First-principles data

Task: estimate the r2SCAN+rVV10 result for the band of the wag of NH2 bonded to Si (mixed with the motion of the slab's own bonds; one mode per cell) at the reacting site after the step NH3(g) → NH2* + H* (at two bonded surface atoms (bare Si and bare Si)) on otherwise H-saturated Si(110) surface (computational cell 1.3 nm² in area) (remark: not checked against measurements; the product may have lower forms).
Answer: infrared intensity per cell for polarization perpendicular to the surface 74 km/mol

Q: What does PBEsol on r2SCAN+rVV10 geometries give for anatase TiO2 with 1 Nd for Ti and 1 Ta for Ti in 16 formula units (lowest arrangement found, stress-free, space group P1, the ideal anatase cell's axes a ≤ b) (remark: not checked against measurements)?
A: The average Born effective charge of Ti along the a axis is 6.23 e, the average Ti Born charge Z* parallel to b is 6.26 e, the average dynamical effective charge of titanium in the c direction is 5.38 e, the average Born effective charge of Nd along the a axis is 4.23 e, the average Nd Born charge Z* parallel to b is 4.45 e and the average dynamical effective charge of neodymium in the c direction is 4.48 e.

Task: estimate the r2SCAN with semicore states result for an In atom (bonded to 5 O at 2.04 to 2.38 Å) in amorphous In-Ga-Zn oxide (In:Ga:Zn = 5:1:3) (defect-free, quenched sample 5) (remark: such values missed their lab check, which had only other elements; a learned potential made the glass).
Answer: ¹¹⁵In NQCC (C_Q) 206 MHz

Task: estimate the RPBE result for Si2N2O (space group Cmc21) (sinoite structure, axes c < b < a, in shear on (001) along [110], other stresses relaxed).
Answer: shear stress (true) at 35% applied shear strain 17.6 GPa

Q: What does LAK on r2SCAN geometries give for an O atom (bonded to 2 Ga and 2 Zn at 1.86 to 2.21 Å) in a-Ga-Zn-O (cation ratio Ga:Zn = 1:1) (melt-quench model no. 3, without defects) (remark: such values missed their lab check; a learned potential made the glass; the sign means little, as η is near 1)?
A: The electric quadrupole coupling constant C_Q of the O-17 nucleus is 2.08 MHz.

Q: What does r2SCAN give for ordered Sb-for-Cu substitution (1 per 16 Cu sites) in Cu (space group Fm-3m, #225) (neutral Cu15Sb cell of space group Im-3m, uniaxial tension along [110], other stress components relaxed)?
A: The lateral strain ε_lat parallel to [001] at 1% axial extension is -0.9 %, the lateral strain ε_lat parallel to [001] at 2.5% axial extension is -2.3 %, the lateral strain ε_lat parallel to [001] at 5% axial extension is -4.8 %, the lateral strain ε_lat parallel to [001] at 6.2% axial extension is -6.1 %, the lateral strain ε_lat parallel to [001] at 7.5% axial extension is -7.4 % and the lateral strain ε_lat parallel to [001] at 8.1% axial extension is -8.2 %.

Task: estimate the HSE06 on r2SCAN geometries result for a Ga atom (bonded to 4 O and 1 H; to 4 O without the defect; 1.83 Å from the defect) at an O vacancy with one H 3.3 Å away (charge -1; as H on metal; the missing O was bonded to 2 Ga and 1 Zn; the metals nearest to the vacant site are Ga at 1.6 Å, In at 2.0 Å, Ga at 2.2 Å, Zn at 3.3 Å and In at 3.7 Å) in amorphous InGaZnO_x (In/Ga/Zn molar ratio 10/1/1) (remark: such values missed their lab check; a learned potential made the glass; it may ionize in a larger cell; metals trap two of the electrons, and in HSE06 such forms are almost never as stable as charge +1; includes a lasting rearrangement of the glass).
Answer: ⁷¹Ga quadrupole coupling constant (C_Q) -6.5 MHz

Q: What does ωB97M-V/C-PCM//B3LYP-D4 give for the aqueous cleavage of the Ge-O bond of GeH2(GeH3)-OH (a cluster model of germanium) by OH⁻ (3 added explicit waters, c(etchant) = 1 mol/L, along the associative path) (remark: this method missed its lab check)?
A: The complexation free energy at 25 °C (reactant complex minus separated reactants) is 9.7 kJ mol⁻¹, the relative Gibbs energy of TS1 (Ge-O bond forming and H transfer, 25 °C, separated reactants taken as zero) is 33.6 kJ mol⁻¹, the G(adduct intermediate) − G(separated reactants) at 25 °C is 23.9 kJ mol⁻¹, the ΔG(TS2, Ge–O cleavage + H transfer) vs. separated reactants at 25 °C is 35.6 kJ mol⁻¹ and the G_rel of the product complex (25 °C, reference: infinitely separated reactants) is 9.8 kJ mol⁻¹.